DFT results

HSE06 hybrid DFT gives the Si_C defect near the SiO<sub>2</sub>/4H-SiC(11-20) interface after nitridation of the SiO<sub>2</sub> (5.3 Å into the 4H-SiC from interface 2, at a site bonded to 4 Si) (remark: one site in one model; this method missed its lab check) a (+1/0) charge transition level above the VBM of 4H-SiC of 0.25 eV, a thermodynamic charge-transition level ε(+1/0) below the conduction-band minimum of 4H-SiC of 2.88 eV, a (+1/0) charge transition level above the VBM of amorphous SiO<sub>2</sub> of 2.85 eV and a thermodynamic transition level (+1/0), energy below the conduction band minimum of amorphous SiO<sub>2</sub> of 4.62 eV.